{"formula": "barium nickel trioxide(21-30) surface", "sg": "P63cm", "case": "ISPIN = 1", "xc": "r2SCAN", "surface energy per unit area [J m⁻²]": 0.87}
{"formula": "Cu2BeGeS4", "sg": "I-42m", "xc": "r2SCAN", "average volume per atom [Å3/atom]": 17.1}
{"formula": "DyTa3Se6", "sg": "P6322", "xc": "r²SCAN+rVV10", "remark": "4f levels left out", "calculated E_g (direct) [eV]": 0.93}
{"formula": "Tc5Si3 (technetium silicide)", "sg": "I4/mcm", "xc": "r2SCAN", "enthalpy of formation [eV atom⁻¹]": -0.43}
{"formula": "CdSbAs", "sg": "I212121", "case": "(110) surface", "xc": "r2SCAN", "remark": "may be polar", "surface energy per unit area [J m⁻²]": 0.66}
{"formula": "Be7SiN6", "sg": "Pmm2", "case": "temperature: 300", "xc": "HSE06", "HSE06 lattice thermal conductivity κ_lat in the c direction at 300 K from the phonon Boltzmann equation [W m-1 K-1]": 40.13}
{"formula": "Na2ZnPbSn4 intermetallic", "sg": "Cc", "xc": "r2SCAN", "enthalpy of formation [eV atom⁻¹]": -0.15}
{"formula": "Na2MgNb4O8", "sg": "R-3m", "xc": "HSE06", "calculated band-gap energy [eV]": 2.15}
{"formula": "RhIrAl2 intermetallic", "sg": "Fm-3m", "xc": "r2SCAN", "G-modulus [GPa]": 113, "tensile modulus [GPa]": 293}
{"formula": "MgNiPt2O6 (magnesium nickel platinum oxide)", "sg": "R3", "xc": "r²SCAN+U", "G-modulus [GPa]": 96, "tensile modulus [GPa]": 250}
{"formula": "Sc2AsSe", "sg": "P4/mmm", "xc": "r2SCAN", "spin polarization P of the electric current (P < 0 for minority spin) [%]": 0.00, "smallest principal value of the plasma frequency tensor [eV]": 4.57, "ħω_p (largest principal component) [eV]": 4.75, "resistivity–mean free path product [10⁻¹⁶ Ω m²]": 15.5, "ρλ figure of merit along the optimum axis [10⁻¹⁶ Ω m²]": 15.3, "product of bulk resistivity and mean free path along the least favourable axis [10⁻¹⁶ Ω m²]": 15.6}
{"formula": "AlC4LiSi3", "sg": "Pmn21", "xc": "DD-r²SCANH", "E_g^dir − E_g (DD-r2SCANH) [eV]": 0.37}
{"formula": "U2Fe3Co intermetallic", "sg": "R-3m", "xc": "r2SCAN", "spectral width of the hyperbolic region [eV]": 0.00, "C*_ab": 1, "lightness in CIE L*a*b* colour space": 81, "a* (CIE 1976 L*a*b*)": 1, "CIELAB yellow-blue coordinate b*": 1, "smallest principal value of ħω_p [eV]": 3.21}
{"formula": "La2SnS4", "sg": "I-42d", "xc": "r²SCAN+rVV10", "calculated E_g (direct) [eV]": 2.18}
{"formula": "AlNOZn(1 2 0) surface", "sg": "Pmc21", "xc": "r2SCAN", "surface energy per unit area [J m⁻²]": 1.92}
{"formula": "CuHgZn intermetallic", "sg": "Imma", "xc": "r²SCAN+rVV10", "average volume per atom [Å3/atom]": 15.2}